Simulation summary

We ran DFT (PBEsol) on the point defect Bi_Sn in A15 niobium stannide (1 in 8) and found that its substitution energy is 0.74 eV.

When the point defect Ag_Ge in GeSb2Te4 (GST-124) (R3m, rhombohedral) (1 in 4) is calculated with DFT (PBE) (remark: doubtful: it includes the strain energy of another functional's geometry), the substitution energy is 0.32 eV.

When the rutile-type silicon dioxide (001) surface (16.2 Å film) is calculated with DFT (r2SCAN), the ionization energy is 6.90 eV. In the lab, SiO2 (amorphous) shows an ionisation energy of 9.4 eV.

We ran DFT (r2SCAN) on the neutral point defect Zr_Hf (site 2 of 3) in Hf5ZrN6 (P-3m1, trigonal) (36-atom cell) and found that its density of states within about 0.4 eV of the Fermi level is 0.298 states/eV per atom.

We ran DFT (PBEsol) on MnCu (R-3m, rhombohedral) (remark: doubtful) and found that its volume is 10.9 Å³/atom.

When a film with its surfaces parallel to the (001) planes of HfC (hafnium monocarbide) (about 14 Å thick, with Nb for the outermost Hf) is calculated with DFT (PBEsol), the density of states within about 0.2 eV of the Fermi level is 0.200 states/eV per atom.

When BaCl2 (P-62m) is calculated with SevenNet-l3i5 (machine-learned potential), the energy of formation is -2.59 eV/atom. In the lab, BaCl2 (Pnma) shows a formation enthalpy of -855 kJ/mol (298 K).

We ran rSCAN on the LaSO (110) surface (Cmce, orthorhombic) (13.4 Å film) and found that its electron affinity is 1.70 eV.